First-principles data

With r2SCAN+rVV10, we obtain for the (100) facet of Ag$_{2}$HgSiTe$_{2}$S$_{2}$ [C2] an IP of 4.99 eV. With r2SCAN, we obtain for the (10-11) facet of LiBaP [P6$_{3}$/mmc] an IP of 2.58 eV.